wurtzite SiC, uniaxial [1-100] strain of -0.8% | DFT-HSE06 | calculated smallest direct gap 5.120 eV; vs experiment: unstrained SiC (cubic, F-43m): smallest direct gap = 6.0 eV (300 K)
HfS (space group I41md), under biaxial strain of -1% in the (001) plane | DFT-HSE06 | calculated smallest direct gap 0.500 eV | energy relative to the unstrained cell 3.647 meV/atom | mean in-plane stress, positive in tension -3.479 GPa
BeMg2O3 (space group Imm2) | DFT-HSE06 | calculated smallest direct gap 5.856 eV
Ga2Al3As2Sb3 (space group R3m), at 1.5 GPa | HSE12s | calculated smallest direct gap 1.171 eV
Ga2Al3P4As (space group Imm2) | DFT-HSE06 | calculated smallest direct gap 2.266 eV
B3N2P (space group Imm2), under biaxial strain of -0.5% in the (100) plane | DFT-PBEsol | calculated smallest direct gap 0.508 eV
zinc-blende GaAs (space group F-43m), +4.5% uniaxial strain along [001], other dimensions held | MN15-L | calculated smallest direct gap 1.196 eV; vs experiment: unstrained GaAs (F-43m): band gap = 1.43 eV (bulk)
Al4AsSb3 (space group Pmm2) | DFT-HSE06 | calculated smallest direct gap 1.464 eV
ZnAlBO4 (space group I-4), under 12 GPa pressure | DD-r2SCANH | calculated smallest direct gap 8.773 eV
YSeO3F (space group P21/m), +1.5% uniaxial strain along [100], other dimensions held | SCAN0 | calculated smallest direct gap 6.578 eV
CsAcSe2 (space group P63/mmc) | PBE0 | calculated smallest direct gap 4.178 eV
Li4BaSb2 (space group R-3m) | DFT-PBEsol | calculated smallest direct gap 1.108 eV